HSE06 predicts that BaSrTe2 (110) [#123] (thickness t = 13.6 Å) has a computed bandgap energy of 2.47 eV.
optPBE-vdW predicts that Sc4ZrTaCo6 [I4/mmm] has a volume of 15.5 A^3/atom.
rMS-RPBEl predicts that HfIn2 (010) [#65] (thickness t = 20.2 Å) has a WF of 3.77 eV.
PBEsol gives the (10-10) surface of GdCuIn [P-62m] (12.8 Å film) a WF of 3.17 eV.